Computed values

[ωB97M-V//r2SCAN+rVV10] ScF3(100) surface at a six-coordinate site, reaction Sc* + 3 F* + 2 CH4(g) → Sc vacancy + ScF(CH3)2(g) + 2 HF(g) at a top Sc atom (originally bonded to 6 F), 1.62 nm² cell (remark: r2SCAN+rVV10 missed its lab check on which materials etch; includes a rearrangement of the surface; the vacancy's form may be peculiar to r2SCAN+rVV10): energy of the overall reaction per atom removed = 9.81 eV